Computed values

Task: estimate the DFT (r2SCAN) result for Cr$_{4}$GeSiC$_{2}$ in P$\bar{6}$m2, #187.
Answer: minimum chromium–carbon bond distance d$_{min}$ 2.00 angstrom, minimum chromium–silicon bond distance d$_{min}$ 2.53 angstrom and minimum chromium–germanium bond distance d$_{min}$ 2.62 angstrom

Task: estimate the DFT (r2SCAN) result for MgIr$_{2}$Al$_{3}$ in Cmmm, #65.
Answer: minimum iridium–aluminum bond distance d$_{min}$ 2.52 angstrom and minimum magnesium–iridium bond distance d$_{min}$ 2.75 angstrom

Q: What does DFT (r2SCAN) give for ZnCo$_{2}$Te$_{4}$ in Fd$\bar{3}$m, #227?
A: The minimum cobalt–tellurium bond distance d$_{min}$ is 2.57 angstrom and the minimum zinc–tellurium bond distance d$_{min}$ is 2.64 angstrom.

Q: What does DFT (r2SCAN) give for Ti$_{6}$MnGe$_{2}$ in P$\bar{6}$2m, #189?
A: The minimum titanium–manganese bond distance d$_{min}$ is 2.43 angstrom and the minimum titanium–germanium bond distance d$_{min}$ is 2.68 angstrom.